Calculated properties

WSSe, sheet, +0.8% biaxial strain in its plane by SevenNet-l3i5 (machine-learned potential) → energy relative to the unstrained cell 1.900 meV/atom, mean in-plane stress, positive in tension 1.222 N/m
La$_{4}$Y$_{2}$O$_{9}$ [C2/m], +3% biaxial strain in the (001) plane by GGA-PBE → energy relative to the unstrained cell 6.067 meV/atom, mean in-plane stress, positive in tension 2.014 GPa